First-principles data

- orthorhombic CsNaC2 (Pbcm), neutral H_i, relative to the pure elements, supercell of 32 atoms: r2SCAN defect formation energy 1.6 eV
- monoclinic Y2Sc3InN6 (Pm), neutral V_Sc (site 1 of 3), relative to the pure elements, supercell of 24 atoms: PET-OMat-S (machine-learned potential) defect formation energy 8.4 eV